Relaxed structures from a DFT study of the C vacancy at the Si core of the Frank partial of vacancy type in SiC (P63mc)

They can include metastable forms and reference structures, such as a clean host or a free molecule. Learned potentials proposed many of the starting structures, and made any amorphous part.

The defect in the dipole's cell (C359Si360, charge +1, net moment 1 μB), relaxed in r2SCAN:
719
Lattice="15.9459 -19.0004 0.0069 16.0182 19.0004 0.1043 0 0 12.3107" pbc="T T T"
Si 19.471 -8.433 0.046
C 14.196 -6.486 0.048
C 21.251 -8.993 0.05
C 19.48 -6.541 0.066
Si 15.981 -5.928 0.063
Si 21.233 -5.868 0.069
C 16.031 -4.056 0.096
C 21.252 -3.992 0.083
C 10.709 -3.707 0.065
Si 17.791 -3.436 0.099
Si 12.548 -3.336 0.098
C 17.876 -1.561 0.133
Si 16.13 -0.936 0.148
Si 21.386 -0.915 0.082
Si 19.53 1.573 0.126
C 8.99 2.864 0.119
C 19.497 3.425 0.145
Si 16.031 4.062 0.146
C 10.688 5.605 0.115
Si 7.116 5.747 0.066
C 21.278 5.836 0.122
C 16.011 5.931 0.121
Si 12.456 6.376 0.117
Si 17.769 6.573 0.116
C 7.125 7.655 0.064
C 12.467 8.254 0.097
C 17.768 8.463 0.094
Si 10.658 8.681 0.087
Si 15.99 9.08 0.092
C 10.661 10.564 0.067
C 12.693 -1.51 0.178
Si 10.981 -0.87 0.231
C 16.134 0.931 0.179
Si 14.391 1.552 0.2
C 14.297 3.411 0.158
Si 10.733 3.746 0.152
Si 21.256 3.98 0.166
C 11.046 0.918 0.29
Si 9.224 1.024 0.397
Si 6.353 0.232 1.223
C 4.49 -0.356 1.348
C 7.997 -3.317 1.406
C 2.625 -2.9 1.448
Si 4.455 -2.304 1.421
Si 0.787 0.326 1.431
C 25.269 0.468 1.43
C 16.78 -16.751 1.474
C 18.616 -14.198 1.521
C 13.232 -14.034 1.507
Si 15.031 -13.485 1.516
Si 20.405 -13.517 1.548
C 15.04 -11.567 1.543
C 9.727 -11.1 1.524
Si 13.284 -10.819 1.537
C 7.943 -8.388 1.505
Si 11.512 -8.147 1.539
C 6.163 -5.674 1.48
Si 7.968 -5.223 1.464
C 30.888 -0.304 1.547
Si 27.195 0.535 1.515
C 6.348 2.287 1.48
Si 2.663 2.879 1.472
C 20.399 -11.585 1.573
Si 18.606 -10.994 1.561
C 18.597 -9.092 1.579
C 13.264 -8.928 1.554
C 23.922 -8.745 1.601
Si 16.83 -8.453 1.575
Si 22.116 -8.304 1.594
C 16.847 -6.56 1.599
C 22.115 -6.431 1.606
C 11.519 -6.265 1.556
Si 18.612 -5.93 1.607
Si 13.338 -5.831 1.589
Si 23.864 -5.71 1.6
C 13.399 -3.981 1.632
C 18.656 -4.046 1.629
C 23.84 -3.884 1.598
Si 15.182 -3.417 1.641
Si 20.405 -3.383 1.618
Si 9.816 -3.01 1.607
Si 25.495 -2.973 1.592
C 29.106 -2.931 1.574
C 20.521 -1.474 1.639
Si 24.229 -1.091 1.571
C 27.367 2.525 1.58
Si 29.19 3.031 1.586
Si 8.037 3.307 1.631
Si 23.892 3.801 1.605
C 8.028 5.219 1.618
C 23.928 5.642 1.608
Si 25.754 6.004 1.614
Si 9.775 6.097 1.645
C 9.795 7.982 1.628
Si 7.98 8.375 1.605
C 15.122 8.423 1.635
C 20.418 8.387 1.628
Si 23.992 8.724 1.615
Si 13.327 8.942 1.631
Si 18.655 9.079 1.628
C 13.318 10.842 1.61
C 18.641 10.976 1.61
Si 11.509 11.299 1.603
Si 22.201 11.417 1.606
Si 16.857 11.635 1.607
C 11.494 13.216 1.591
C 16.839 13.557 1.587
Si 13.216 14.089 1.585
Si 18.637 14.175 1.58
Si 14.97 16.757 1.562
C 15.281 -1.552 1.685
Si 13.551 -0.916 1.715
Si 18.739 -0.931 1.665
C 13.575 0.926 1.748
C 18.769 0.933 1.694
Si 16.984 1.571 1.699
C 11.682 3.321 1.702
C 22.099 3.306 1.702
C 16.903 3.44 1.686
Si 13.41 3.991 1.692
Si 18.642 4.058 1.692
C 13.372 5.842 1.661
C 18.644 5.929 1.657
Si 15.124 6.538 1.657
Si 20.417 6.507 1.653
C 9.951 -1.179 1.798
Si 11.831 1.507 1.803
C 8.765 -0.068 2.044
Si 22.379 1.502 2.06
C 7.282 -0.558 2.609
Si 7.179 -2.509 2.9
Si 3.564 0.307 2.921
C 14.042 -16.688 3.015
Si 15.875 -16.094 3.02
Si 8.845 -7.847 3.044
C 8.831 -5.949 3.021
Si 5.311 -4.946 3.011
C 5.344 -3.002 2.97
C 1.715 -0.323 2.96
Si 24.565 1.29 2.962
C 3.585 2.239 3.002
Si 5.403 2.909 3.027
C 15.913 -14.169 3.051
Si 17.712 -13.553 3.064
Si 12.39 -13.286 3.052
C 17.716 -11.633 3.093
C 12.386 -11.376 3.074
Si 15.942 -10.966 3.087
Si 21.262 -10.883 3.121
Si 10.637 -10.565 3.065
C 15.935 -9.069 3.107
C 21.25 -8.992 3.127
C 10.599 -8.676 3.073
Si 14.177 -8.363 3.1
Si 19.472 -8.431 3.123
Si 24.797 -8.04 3.14
C 14.197 -6.485 3.125
C 19.48 -6.539 3.143
C 24.798 -6.166 3.137
Si 15.982 -5.927 3.141
Si 21.232 -5.856 3.143
Si 10.66 -5.571 3.095
Si 26.52 -5.267 3.136
C 10.709 -3.707 3.142
Si 22.994 -3.311 3.14
C 26.489 -3.332 3.129
Si 28.16 -2.331 3.111
C 23.164 -1.411 3.125
C 28.067 -0.266 3.066
Si 29.965 0.359 3.088
C 24.735 3.12 3.129
Si 26.57 3.348 3.132
C 5.381 4.873 3.08
C 26.612 5.263 3.148
Si 7.116 5.747 3.143
C 7.125 7.656 3.142
C 10.661 10.565 3.144
C 21.302 10.847 3.148
C 15.973 10.982 3.149
Si 14.173 11.553 3.145
Si 19.537 11.588 3.145
C 14.145 13.496 3.127
C 19.526 13.508 3.123
Si 15.927 14.19 3.123
C 15.9 16.119 3.103
Si 17.725 16.752 3.089
C 16.035 -4.055 3.173
C 21.25 -3.976 3.157
Si 17.798 -3.433 3.176
Si 12.548 -3.336 3.175
C 17.889 -1.555 3.203
Si 16.141 -0.934 3.22
Si 21.373 -0.904 3.225
C 16.155 0.932 3.242
C 8.99 2.864 3.196
C 14.299 3.41 3.233
C 19.497 3.422 3.229
Si 10.733 3.746 3.229
Si 21.251 3.981 3.238
Si 16.034 4.058 3.225
C 10.688 5.605 3.192
C 21.28 5.841 3.19
C 16.012 5.93 3.198
Si 23.076 6.332 3.156
Si 12.456 6.376 3.195
Si 17.77 6.573 3.194
C 23.075 8.204 3.154
C 12.467 8.254 3.174
C 17.768 8.463 3.17
Si 10.658 8.682 3.164
Si 21.321 8.958 3.162
Si 15.99 9.08 3.169
C 12.693 -1.51 3.255
Si 10.981 -0.87 3.307
Si 14.404 1.552 3.269
Si 19.561 1.56 3.28
C 11.046 0.918 3.366
C 21.28 0.914 3.398
Si 9.224 1.024 3.474
Si 6.353 0.232 4.301
C 4.49 -0.355 4.426
Si 7.969 -5.222 4.542
C 7.998 -3.316 4.484
C 2.625 -2.9 4.527
Si 4.455 -2.304 4.498
Si 0.788 0.326 4.511
C 25.3 0.455 4.502
Si 2.663 2.88 4.55
C 16.781 -16.75 4.553
C 18.616 -14.198 4.599
C 13.236 -14.031 4.586
Si 15.034 -13.483 4.595
Si 20.405 -13.516 4.626
C 15.042 -11.565 4.622
C 9.731 -11.093 4.601
Si 18.606 -10.994 4.639
Si 13.287 -10.817 4.617
C 13.265 -8.926 4.633
C 7.943 -8.385 4.583
Si 11.513 -8.145 4.619
C 11.519 -6.263 4.634
C 6.163 -5.673 4.558
Si 24.241 -1.101 4.64
C 30.892 -0.303 4.628
Si 27.213 0.534 4.595
C 6.348 2.287 4.557
Si 14.971 16.757 4.64
C 20.4 -11.585 4.651
C 18.597 -9.092 4.656
C 23.922 -8.744 4.678
Si 16.828 -8.455 4.653
Si 22.115 -8.302 4.669
C 16.843 -6.564 4.677
C 22.114 -6.429 4.679
Si 18.608 -5.935 4.686
Si 13.339 -5.83 4.667
Si 23.864 -5.71 4.677
C 18.647 -4.059 4.709
C 13.4 -3.981 4.709
C 23.843 -3.889 4.676
Si 15.183 -3.416 4.717
Si 20.395 -3.401 4.712
Si 9.816 -3.01 4.684
Si 25.499 -2.978 4.674
C 29.108 -2.932 4.653
C 20.494 -1.542 4.745
C 27.376 2.529 4.66
Si 29.196 3.033 4.666
Si 8.037 3.307 4.709
Si 23.892 3.811 4.68
C 8.028 5.219 4.695
C 23.937 5.654 4.683
C 13.372 5.841 4.737
C 18.642 5.931 4.735
Si 25.759 6.013 4.69
Si 9.775 6.097 4.723
Si 15.124 6.538 4.733
Si 20.416 6.507 4.727
C 9.795 7.982 4.705
Si 7.98 8.375 4.683
C 15.122 8.423 4.712
C 20.418 8.388 4.704
Si 23.994 8.728 4.693
Si 13.327 8.942 4.709
Si 18.655 9.079 4.705
C 13.318 10.842 4.688
C 18.64 10.976 4.687
Si 11.509 11.299 4.681
Si 22.201 11.417 4.684
Si 16.856 11.635 4.685
C 11.494 13.216 4.668
C 16.839 13.557 4.665
Si 13.216 14.089 4.664
Si 18.637 14.176 4.658
C 15.284 -1.551 4.757
Si 13.553 -0.915 4.789
Si 18.737 -0.934 4.754
C 13.579 0.927 4.817
C 18.707 0.93 4.801
Si 16.967 1.565 4.792
C 11.682 3.321 4.779
C 16.899 3.439 4.766
C 22.105 3.357 4.777
Si 13.41 3.99 4.768
Si 18.641 4.058 4.765
C 9.951 -1.179 4.876
Si 11.834 1.507 4.876
Si 22.193 1.515 4.972
C 8.765 -0.069 5.121
C 7.282 -0.558 5.687
C 5.344 -3.002 6.048
Si 7.179 -2.509 5.978
C 1.714 -0.323 6.04
Si 3.564 0.307 5.999
Si 24.493 1.277 5.965
C 14.042 -16.688 6.095
Si 15.874 -16.095 6.099
C 15.913 -14.169 6.13
Si 17.713 -13.553 6.142
Si 12.384 -13.292 6.129
Si 10.637 -10.565 6.143
Si 8.845 -7.848 6.123
C 8.832 -5.949 6.099
Si 5.311 -4.946 6.088
C 28.068 -0.267 6.147
C 3.584 2.239 6.08
Si 5.403 2.909 6.105
C 17.716 -11.634 6.171
C 12.383 -11.38 6.151
Si 15.942 -10.967 6.166
Si 21.263 -10.884 6.198
C 15.934 -9.071 6.186
C 21.251 -8.993 6.204
C 10.599 -8.675 6.152
Si 14.177 -8.364 6.18
Si 19.471 -8.434 6.201
Si 24.797 -8.041 6.218
C 14.195 -6.486 6.204
C 19.479 -6.544 6.221
C 24.797 -6.168 6.216
Si 15.98 -5.929 6.219
Si 21.233 -5.866 6.224
Si 10.66 -5.57 6.173
Si 26.52 -5.269 6.215
C 21.252 -3.999 6.241
C 10.71 -3.706 6.22
Si 22.991 -3.318 6.215
C 26.492 -3.337 6.21
Si 28.16 -2.332 6.189
C 23.157 -1.42 6.196
Si 29.964 0.359 6.169
C 24.702 3.097 6.2
Si 26.55 3.332 6.207
C 5.381 4.873 6.158
C 26.602 5.252 6.224
Si 7.116 5.747 6.221
Si 23.075 6.335 6.23
C 7.125 7.656 6.219
C 23.076 8.206 6.231
C 17.768 8.464 6.248
Si 10.658 8.681 6.242
Si 21.321 8.957 6.24
Si 15.99 9.08 6.247
C 10.661 10.564 6.222
C 21.302 10.846 6.226
C 15.973 10.983 6.227
Si 14.173 11.554 6.223
Si 19.537 11.588 6.223
C 14.145 13.496 6.206
C 19.526 13.508 6.201
Si 15.927 14.19 6.201
C 15.899 16.119 6.182
Si 17.725 16.752 6.168
C 16.03 -4.057 6.251
Si 17.792 -3.438 6.253
Si 12.549 -3.335 6.252
C 17.873 -1.564 6.284
C 12.695 -1.509 6.33
Si 16.132 -0.934 6.3
Si 21.361 -0.914 6.295
C 16.126 0.931 6.327
Si 14.389 1.552 6.349
C 8.99 2.864 6.274
C 14.294 3.41 6.311
C 19.495 3.422 6.305
Si 10.734 3.745 6.306
Si 21.251 3.991 6.309
Si 16.029 4.059 6.3
C 10.688 5.604 6.269
C 21.277 5.849 6.269
C 16.01 5.931 6.275
Si 12.456 6.375 6.272
Si 17.769 6.574 6.27
C 12.467 8.254 6.252
Si 10.982 -0.87 6.384
C 11.048 0.918 6.441
Si 19.543 1.553 6.355
C 21.28 0.915 6.46
Si 9.225 1.024 6.55
Si 6.353 0.232 7.378
C 4.49 -0.356 7.504
C 16.78 -16.751 7.632
C 6.163 -5.674 7.635
Si 7.969 -5.223 7.62
C 7.998 -3.316 7.562
C 2.625 -2.9 7.604
Si 4.455 -2.304 7.576
Si 0.786 0.326 7.59
C 25.256 0.459 7.552
C 6.348 2.287 7.635
Si 2.663 2.879 7.628
C 18.616 -14.198 7.677
C 13.23 -14.035 7.663
Si 15.03 -13.486 7.673
Si 20.405 -13.517 7.704
C 15.039 -11.568 7.7
C 20.4 -11.586 7.729
C 9.728 -11.098 7.678
Si 18.606 -10.995 7.717
Si 13.284 -10.82 7.695
C 18.597 -9.094 7.734
C 13.264 -8.929 7.712
Si 16.828 -8.456 7.731
C 7.943 -8.388 7.662
Si 22.116 -8.306 7.749
Si 11.512 -8.147 7.698
C 11.518 -6.265 7.713
Si 13.337 -5.831 7.745
C 29.105 -2.931 7.733
Si 24.228 -1.107 7.707
C 30.886 -0.304 7.71
Si 27.184 0.534 7.662
C 27.362 2.523 7.736
Si 29.186 3.029 7.742
C 11.493 13.215 7.748
C 16.839 13.557 7.743
Si 13.215 14.089 7.742
Si 18.637 14.175 7.736
Si 14.969 16.757 7.72
C 23.923 -8.746 7.756
C 16.842 -6.566 7.755
C 22.115 -6.435 7.761
Si 18.607 -5.939 7.762
Si 23.864 -5.713 7.755
C 18.643 -4.064 7.786
C 13.397 -3.982 7.787
C 23.841 -3.892 7.754
Si 15.18 -3.418 7.795
Si 20.391 -3.409 7.784
Si 9.817 -3.01 7.762
Si 25.496 -2.979 7.751
C 15.278 -1.553 7.838
C 20.483 -1.549 7.817
Si 18.725 -0.94 7.825
Si 8.038 3.307 7.786
C 16.892 3.439 7.841
Si 23.877 3.805 7.753
Si 13.408 3.991 7.846
Si 18.635 4.059 7.834
C 8.028 5.218 7.773
C 23.93 5.648 7.757
C 13.372 5.842 7.816
C 18.639 5.931 7.812
Si 25.753 6.006 7.766
Si 9.776 6.096 7.8
Si 15.123 6.538 7.811
Si 20.414 6.505 7.806
C 9.796 7.981 7.783
Si 7.98 8.374 7.761
C 15.122 8.423 7.79
C 20.417 8.386 7.784
Si 23.992 8.724 7.772
Si 13.327 8.942 7.786
Si 18.655 9.078 7.783
C 13.318 10.842 7.765
C 18.64 10.976 7.765
Si 11.509 11.298 7.759
Si 22.2 11.416 7.762
Si 16.856 11.635 7.762
Si 13.549 -0.915 7.868
C 13.57 0.927 7.9
C 18.682 0.924 7.871
Si 16.948 1.564 7.865
C 11.68 3.321 7.857
C 22.09 3.358 7.858
C 9.952 -1.179 7.953
Si 11.829 1.507 7.956
Si 22.167 1.517 8.047
C 8.767 -0.068 8.199
C 7.283 -0.558 8.764
Si 24.456 1.28 9.019
C 5.344 -3.002 9.126
Si 7.179 -2.509 9.055
C 1.715 -0.323 9.117
Si 3.564 0.307 9.076
C 14.034 -16.69 9.172
Si 15.871 -16.096 9.176
C 15.91 -14.171 9.207
Si 17.711 -13.555 9.22
Si 12.377 -13.297 9.207
C 17.715 -11.635 9.249
C 12.379 -11.384 9.229
Si 15.94 -10.968 9.244
Si 10.632 -10.572 9.222
C 10.597 -8.68 9.231
Si 8.845 -7.849 9.2
C 8.831 -5.95 9.177
Si 5.311 -4.946 9.166
C 28.029 -0.267 9.228
Si 29.951 0.359 9.248
C 3.585 2.239 9.158
Si 5.403 2.909 9.183
C 5.382 4.873 9.235
Si 17.725 16.752 9.246
Si 21.263 -10.885 9.276
C 15.934 -9.072 9.264
C 21.251 -8.994 9.283
Si 14.176 -8.366 9.257
Si 19.471 -8.435 9.279
Si 24.796 -8.041 9.297
C 14.194 -6.487 9.281
C 19.479 -6.544 9.299
C 24.797 -6.167 9.295
Si 15.979 -5.93 9.296
Si 21.232 -5.867 9.302
Si 10.659 -5.571 9.251
Si 26.519 -5.27 9.293
C 16.029 -4.058 9.329
C 21.248 -3.995 9.32
C 10.709 -3.707 9.298
Si 17.79 -3.441 9.329
Si 12.548 -3.335 9.331
Si 22.987 -3.318 9.289
C 26.487 -3.338 9.288
Si 28.151 -2.332 9.268
C 23.144 -1.421 9.269
Si 21.349 -0.92 9.349
C 24.687 3.091 9.271
Si 26.536 3.325 9.281
C 26.595 5.244 9.301
C 10.688 5.605 9.348
Si 7.116 5.746 9.299
Si 23.069 6.321 9.307
Si 17.768 6.574 9.347
C 7.125 7.655 9.297
C 23.073 8.196 9.31
C 12.467 8.254 9.33
C 17.768 8.463 9.327
Si 10.658 8.681 9.32
Si 21.32 8.954 9.318
Si 15.99 9.08 9.325
C 10.661 10.564 9.3
C 21.302 10.844 9.304
C 15.973 10.982 9.305
Si 14.173 11.553 9.301
Si 19.537 11.587 9.3
C 14.145 13.495 9.283
C 19.527 13.507 9.279
Si 15.927 14.189 9.279
C 15.899 16.119 9.259
C 17.87 -1.566 9.362
C 12.694 -1.51 9.411
Si 16.127 -0.936 9.378
C 16.122 0.93 9.408
Si 14.385 1.552 9.429
Si 19.511 1.55 9.407
C 8.989 2.864 9.352
C 14.294 3.411 9.39
C 19.479 3.417 9.377
Si 10.733 3.746 9.384
Si 21.234 3.973 9.388
Si 16.028 4.06 9.377
C 21.272 5.835 9.353
C 16.01 5.931 9.354
Si 12.456 6.375 9.35
Si 10.981 -0.87 9.463
C 11.047 0.919 9.522
C 21.232 0.905 9.517
Si 9.224 1.024 9.629
Si 6.354 0.233 10.456
C 7.998 -3.317 10.64
C 4.49 -0.356 10.581
C 16.779 -16.752 10.708
C 13.226 -14.039 10.741
C 7.942 -8.39 10.739
C 6.163 -5.674 10.713
Si 7.969 -5.223 10.697
C 2.626 -2.901 10.682
Si 4.455 -2.304 10.654
Si 0.786 0.326 10.665
C 25.166 0.496 10.657
C 6.348 2.286 10.713
Si 2.663 2.879 10.705
C 18.616 -14.199 10.754
Si 15.028 -13.488 10.75
Si 20.405 -13.517 10.781
C 15.038 -11.569 10.778
C 20.399 -11.586 10.807
C 9.719 -11.112 10.756
Si 18.606 -10.995 10.794
Si 13.282 -10.823 10.772
C 18.597 -9.093 10.812
C 13.264 -8.93 10.789
C 23.922 -8.746 10.834
Si 16.828 -8.456 10.808
Si 22.116 -8.305 10.827
Si 11.512 -8.147 10.774
C 16.843 -6.564 10.832
C 22.115 -6.433 10.839
C 11.518 -6.265 10.79
Si 18.608 -5.937 10.84
Si 13.337 -5.831 10.822
Si 23.863 -5.71 10.834
C 23.839 -3.884 10.833
Si 9.816 -3.01 10.84
Si 25.496 -2.975 10.828
C 29.104 -2.931 10.809
Si 24.217 -1.105 10.774
C 30.884 -0.305 10.783
Si 27.149 0.546 10.75
C 27.351 2.52 10.813
Si 29.181 3.026 10.82
Si 23.858 3.758 10.834
C 23.911 5.613 10.838
Si 25.74 5.988 10.844
Si 7.98 8.374 10.838
Si 23.99 8.721 10.848
C 13.318 10.842 10.843
C 18.641 10.975 10.843
Si 11.509 11.298 10.837
Si 22.2 11.416 10.839
Si 16.857 11.634 10.84
C 11.493 13.215 10.825
C 16.839 13.556 10.82
Si 13.215 14.089 10.819
Si 18.637 14.175 10.813
Si 14.968 16.756 10.796
C 18.645 -4.058 10.865
C 13.398 -3.982 10.865
Si 15.18 -3.418 10.874
Si 20.392 -3.411 10.864
C 15.279 -1.552 10.918
C 20.485 -1.532 10.893
Si 13.549 -0.915 10.948
Si 18.714 -0.944 10.901
C 18.679 0.92 10.94
Si 16.94 1.567 10.945
Si 8.038 3.307 10.864
C 11.681 3.321 10.936
C 16.895 3.439 10.921
Si 13.409 3.991 10.925
Si 18.634 4.063 10.906
C 8.028 5.218 10.851
C 13.372 5.842 10.894
C 18.64 5.931 10.892
Si 9.775 6.097 10.878
Si 15.123 6.539 10.889
Si 20.415 6.503 10.886
C 9.795 7.982 10.861
C 15.122 8.423 10.868
C 20.417 8.384 10.862
Si 13.327 8.942 10.864
Si 18.655 9.077 10.862
C 9.951 -1.179 11.031
C 13.573 0.927 10.982
Si 11.83 1.507 11.036
C 22.056 3.291 10.953
Si 21.987 1.423 11.189
C 8.766 -0.068 11.277
C 7.283 -0.558 11.842
Si 7.179 -2.509 12.133
C 14.036 -16.69 12.247
Si 5.311 -4.946 12.244
C 5.344 -3.002 12.203
C 1.715 -0.323 12.193
Si 3.564 0.307 12.153
Si 24.412 1.258 12.212
C 3.584 2.239 12.235
Si 15.872 -16.096 12.252
C 15.911 -14.171 12.284
Si 17.711 -13.554 12.297
Si 12.375 -13.301 12.284
C 17.715 -11.634 12.326
C 12.376 -11.387 12.307
Si 15.941 -10.967 12.321
Si 10.631 -10.573 12.297
C 15.935 -9.07 12.341
C 10.597 -8.681 12.305
Si 14.177 -8.364 12.333
Si 8.845 -7.849 12.277
C 8.831 -5.95 12.254
Si 10.659 -5.571 12.328
Si 28.154 -2.331 12.343
C 28.041 -0.265 12.296
Si 29.955 0.359 12.319
Si 5.403 2.909 12.26
C 5.381 4.873 12.313
C 15.9 16.119 12.336
Si 17.725 16.752 12.322
Si 21.263 -10.884 12.354
Si 24.796 -8.04 12.374
C 24.797 -6.166 12.372
Si 26.52 -5.269 12.37
Si 22.988 -3.321 12.371
C 26.487 -3.335 12.364
C 23.163 -1.4 12.352
C 24.674 3.072 12.359
Si 26.533 3.313 12.362
C 26.588 5.235 12.381
Si 23.073 6.324 12.387
C 23.074 8.197 12.387
Si 21.321 8.956 12.395
C 21.302 10.845 12.381
C 15.973 10.982 12.383
Si 14.173 11.553 12.378
Si 19.537 11.587 12.378
C 14.145 13.495 12.36
C 19.527 13.507 12.356
Si 15.927 14.189 12.356
